## Ge2SiO6 in C2/c, Al on Ge's site
r2SCAN with HSE06 band edges results
remark: further charges may be stable
no. of unpaired e⁻ (charge 0): 1
no. of unpaired e⁻ (charge -1): 0.00

## Zn4B6O13 in I-43m, cubic, V_{B}
r2SCAN with HSE06 band edges results
no. of unpaired e⁻ (charge +1): 0.00
no. of unpaired e⁻ (charge 0): 1
no. of unpaired e⁻ (charge -1): 2
no. of unpaired e⁻ (charge -2): 1
no. of unpaired e⁻ (charge -3): 0.00